Simulation summary

With ωB97M-V//ωB97X-D3(BJ), we obtain for gaseous BCl (name: boron monochloride) (remark: not checked against measurements; more diffuse functions might bind the anion more; the ion is at best metastable) an AEA of -0.13 eV and an anion vertical electron detachment energy (VEDE) of 0.09 eV.

Calculations on gaseous TeHPh (name: hydrido(phenyl)tellurium) with PBE0-D3(BJ)//ωB97X-D3(BJ) (remark: not checked against measurements; the ion is at best metastable) yield an AEA of -0.02 eV and an anion vertical electron detachment energy (VEDE) of 0.69 eV.

With B2GP-PLYP-D3(BJ)//ωB97X-D3(BJ), we obtain for gaseous SnMe3(OMe) (name: methoxotrimethyltin) (remark: not checked against measurements; the ion is at best metastable) an AEA of -0.38 eV and an anion vertical electron detachment energy (VEDE) of 1.24 eV.

With PBE0-D3(BJ)//ωB97X-D3(BJ), we obtain for gaseous S(O)H (name: hydridooxosulfur) (remark: this method's mean absolute error is over its lab check's limit) an AEA of 1.13 eV.

With ωB97M-V//ωB97X-D3(BJ), we obtain for gaseous IrCl3(NH2) (name: amidotrichloroiridium) (remark: not checked against measurements; a ground state's spin is unsure) an AEA of 3.97 eV and an anion vertical electron detachment energy (VEDE) of 4.19 eV.

With PBE0-D3(BJ)//ωB97X-D3(BJ), we obtain for gaseous AsMe2(SMe) (name: (methanethiolato)dimethylarsine) (remark: not checked against measurements; the ion is at best metastable) an AEA of -0.19 eV and an anion vertical electron detachment energy (VEDE) of 1.01 eV.

Calculations on gaseous GaCl2(PMe3) (name: dichloro(trimethylphosphine)gallium) with ωB97M-V//ωB97X-D3(BJ) (remark: not checked against measurements) yield an AEA of 2.25 eV.

Calculations on gaseous TeMe(NHMe) (name: methyl(methylamido)tellurium) with r2SCAN-D4//ωB97X-D3(BJ) (remark: not checked against measurements; the ion is at best metastable) yield an AEA of 0.26 eV and an anion vertical electron detachment energy (VEDE) of 1.22 eV.

With ωB97M-V//ωB97X-D3(BJ), we obtain for gaseous Rh(EtCp)2 (name: bis(ethylcyclopentadienyl)rhodium) (remark: not checked against measurements; a ground state's spin is unsure) an AEA of 0.28 eV and an anion vertical electron detachment energy (VEDE) of 0.97 eV.

Calculations on gaseous Zn(tBu)2 (name: bis(tert-butyl)zinc) with ωB97M-V//ωB97X-D3(BJ) (remark: not checked against measurements; the ion is at best metastable) yield an AEA of -0.23 eV and an anion vertical electron detachment energy (VEDE) of 0.41 eV.

Calculations on gaseous Cr(acac)3 (name: tris(acetylacetonato)chromium) with ωB97M-V//ωB97X-D3(BJ) (remark: not checked against measurements; a ground state's spin is unsure) yield an AEA of 0.41 eV and an anion vertical electron detachment energy (VEDE) of 2.03 eV.

Calculations on gaseous SnMe3(OSiH3) (name: trimethyl(siloxo)tin) with PBE0-D3(BJ)//ωB97X-D3(BJ) (remark: not checked against measurements; the ion is at best metastable; a dipole-bound anion wouldn't show in this basis) yield an AEA of -0.03 eV.